We ran DFT-PBEsol on ordered AgSn0.5Si0.5Te2 (space group P1) (+4.5% uniaxial deformation along [010]) and found that its longest distance from Te to its first shell of neighbours is 3.561 Å and its mean transverse strain is -1.564 %.